{"formula": "Mn5Co6As", "sg": "Cmmm", "xc": "r2SCAN", "density [g/cm³]": 8.41, "energy above competing phases [meV/atom]": 41, "cohesive energy [eV/atom]": 4.12, "states at Fermi level [per eV per atom]": 0.55}
{"formula": "Cu2CdSiSe2S2", "sg": "C2", "xc": "r2SCAN", "density [g/cm³]": 4.92, "energy above competing phases [meV/atom]": 12, "cohesive energy [eV/atom]": 3.61}
{"formula": "Ti2NbPd", "sg": "Fm-3m", "xc": "r2SCAN", "density [g/cm³]": 7.66, "energy above competing phases [meV/atom]": 92, "cohesive energy [eV/atom]": 5.22, "states at Fermi level [per eV per atom]": 1.06}
{"formula": "Cs2HfCl4F2", "sg": "C2/m", "xc": "r2SCAN+rVV10", "density [g/cm³]": 4.01, "energy above competing phases [meV/atom]": 36, "cohesive energy [eV/atom]": 4.54}
{"formula": "Sc4GeTe4", "sg": "Ibam", "xc": "r2SCAN+rVV10", "density [g/cm³]": 5.42, "energy above competing phases [meV/atom]": 119, "cohesive energy [eV/atom]": 4.66, "states at Fermi level [per eV per atom]": 0.56}
{"formula": "MgCd2Te3", "sg": "Cc", "xc": "r2SCAN+rVV10", "density [g/cm³]": 5.11, "energy above competing phases [meV/atom]": 1, "cohesive energy [eV/atom]": 2.67}
{"formula": "ZnAl10O16", "sg": "R3m", "xc": "r2SCAN0", "density [g/cm³]": 4.00, "energy above competing phases [meV/atom]": 33}
{"formula": "BeSnAsP", "sg": "Cc", "xc": "r2SCAN", "density [g/cm³]": 4.61, "energy above competing phases [meV/atom]": 5, "cohesive energy [eV/atom]": 3.60}
{"formula": "freieslebenite AgPbSbS3", "measured": "density = 6.3 g/cm³ (freieslebenite)", "xc": "r2SCAN+rVV10", "density [g/cm³]": 6.17, "energy above competing phases [meV/atom]": 7, "cohesive energy [eV/atom]": 3.44}
{"formula": "Zr2Ta2C3", "sg": "C2/m", "xc": "r2SCAN", "density [g/cm³]": 10.21, "energy above competing phases [meV/atom]": 28, "cohesive energy [eV/atom]": 8.01, "states at Fermi level [per eV per atom]": 0.31}
{"formula": "Be4WO7", "sg": "F-43m", "xc": "r2SCAN", "density [g/cm³]": 5.04, "energy above competing phases [meV/atom]": 36, "cohesive energy [eV/atom]": 6.31}
{"formula": "NaNi4As3", "sg": "P4/mmm", "xc": "r2SCAN", "density [g/cm³]": 6.74, "energy above competing phases [meV/atom]": 40, "cohesive energy [eV/atom]": 3.86, "states at Fermi level [per eV per atom]": 0.59}
{"formula": "Sr3GaN3", "sg": "P6_3/m", "measured": "density = 4.616 g/cm³ (hexagonal, 235 K, X-ray density)", "xc": "r2SCAN", "density [g/cm³]": 4.64, "energy above competing phases [meV/atom]": -30, "cohesive energy [eV/atom]": 4.03}
{"formula": "AgCuHgSnTe4", "sg": "I-4", "xc": "r2SCAN", "density [g/cm³]": 6.49, "energy above competing phases [meV/atom]": -2, "cohesive energy [eV/atom]": 2.63}
{"formula": "LiPrO2", "sg": "P21/c", "xc": "HSE06", "density [g/cm³]": 5.91, "energy above competing phases [meV/atom]": 10}
{"formula": "Bi4Zn3Ni3O16", "sg": "P2_1/c", "xc": "r2SCAN+U", "density [g/cm³]": 7.49, "energy above competing phases [meV/atom]": 107, "states at Fermi level [per eV per atom]": 0.02}